First-principles data

Within r²SCAN, a complex of a C atom occupying a P lattice site and a P-on-In antisite defect (CP–PIn) in ZB indium(III) phosphide (charge +1, C3v symmetry, local vibrational mode: the 2nd highest of 8 found about its light atoms, 2-fold degenerate) (remark: further local modes may be missing) is found to have a fraction of the mode's kinetic energy localized on the defect's C atom of 0.82 and a fraction of the mode's kinetic energy localized on the defect's P atom of 0.14.
A complex of a C-on-Si antisite defect and an O atom occupying a C lattice site (CSi–OC) in 3C-silicon carbide (F4̄3m) (3C polytype, charge +1, C3v symmetry, local vibrational mode: the 2nd highest of 2, mostly of atoms other than the defect's C and O, 2-fold degenerate, in a phonon gap) was studied in r²SCAN, where its maximum single-atom fractional contribution to the kinetic energy of the mode among the 3 carbon atoms 1.57 Å from the defect's carbon atom equals 0.23, its weight in the mode's kinetic energy distribution (KED) of a single C at 1.57 Å from the defect C, 2nd highest of 3 such atoms equals 0.20, its fraction of the mode's kinetic energy on one C atom 1.57 Å from the defect C (3rd largest among 3 such atoms) equals 0.14 and its fractional contribution to the mode kinetic energy from a C atom in the neighbourhood of the defect equals 0.04.